{"compound": "amorphous Ga-Zn oxide (Ga:Zn = 1:1)", "system": "O atom (neighbours Ga at 1.81 Å (which has 4 O), Ga at 1.84 Å (4 O), Zn at 2.11 Å (4 O); 3.52 Å from the defect) at an O vacancy (charge +2; the missing O was bonded to 2 Ga and 1 Zn; nearest metals Zn at 2.5 Å, Ga at 2.9 Å, Ga at 2.9 Å, Zn at 2.9 Å and Ga at 3.1 Å), 1 eV broadening, energy scale calibrated to ZnO's measured peak", "method": "LAK with a full core hole on r2SCAN geometries", "remark": "not checked against measurements; a learned potential made the glass; includes a lasting rearrangement of the glass", "O K-edge XANES peak height (absolute cross section, peak 1 of 3) [Mb]": 1.13, "O K-edge absorption cross section at the 2nd of 3 peaks [Mb]": 0.75, "O K-edge XANES intensity at the top of peak 3 of 3 (as a cross section) [Mb]": 0.49}